{"formula": "molecular N2 at an interstitial site in a-InGaZnO4 with a reduced density of 4.75 g/cm³", "case": "site: beside a void, species at charge 0: N2 molecule, metal bonds: none for one N and Zn at 2.39 Å for the other, Fermi level: CBM, reference: N2 gas", "xc": "DD-PBE0", "remark": "a learned potential made the glass; not checked against measurements; without dispersion; one site in one model", "formation energy at charge 0 [eV]": -0.11}